[MS-B86bl] CuCNS in #186, rhenium-for-copper substitution, 1 out of 8 (remark: doubtful: it includes the strain energy of another functional's geometry): substitution energy = 4.6 eV
[r2SCAN+rVV10] BaSi₂ in #212, nitrogen-for-silicon substitution, 1 out of 32: substitution energy = 1.7 eV
[HSE06+D3(BJ)] Bi₄ScSbTe₉ in #8, germanium-for-bismuth substitution (site 3 of 4), 1 out of 12: substitution energy = 0.8 eV
[PBEsol] B2 IrAl in Pm-3m, Pb substituting for Ir, 1 in 16: substitution energy = 5.6 eV
[optPBE-vdW] Mg₆Si₂N in #225, cadmium-for-magnesium substitution, 1 out of 48 (remark: doubtful: it includes the strain energy of another functional's geometry): substitution energy = 1.0 eV
[MACE-MPA-0 (machine-learned potential)] Al₃PtLa₂ in #166, tin-for-aluminum substitution, 1 out of 12: substitution energy = -0.1 eV
[MACE-MPA-0 (machine-learned potential)] FeSi₂ in #123, gallium-for-silicon substitution, 1 out of 16: substitution energy = 0.3 eV
[rev-vdW-DF2] Ag2ZnSnSTe3 in Cm, I substituting for Te (site 2 of 2), 1 in 12 (remark: doubtful: it includes the strain energy of another functional's geometry): substitution energy = -0.5 eV
[HSE06] Pd₄LaGe₂ in #136, tin-for-germanium substitution, 1 out of 8: substitution energy = 0.3 eV
[PBEsol] ordered In₀.₇₅Ga₀.₂₅P in #115, germanium-for-gallium substitution, 1 out of 4 (remark: doubtful): substitution energy = 1.2 eV
[GAM] ordered Mg₀.₅Hg₀.₅S in #8, copper-for-magnesium substitution (site 2 of 2), 1 out of 8 (remark: doubtful: it includes the strain energy of another functional's geometry): substitution energy = 2.8 eV
[vdW-DF2] In₇Te₁₀ in #155, iron-for-indium substitution (site 1 of 3), 1 out of 14 (remark: doubtful: it includes the strain energy of another functional's geometry): substitution energy = 1.5 eV